Task: estimate the RPBE on r2SCAN geometries result for dissolved Y in Nb4N3 (I4/mmm) (rich limits set by the pure elements or spontaneous vacancies, ignoring other compounds) (remark: the same calculation in r2SCAN missed its lab check).
Answer: activation energy for Nb-vacancy-mediated diffusion at equilibrium under Nb-rich conditions, referenced to the most stable site 4.89 eV and activation energy for Nb-vacancy-mediated diffusion at equilibrium under N-rich conditions, referenced to the most stable site 3.52 eV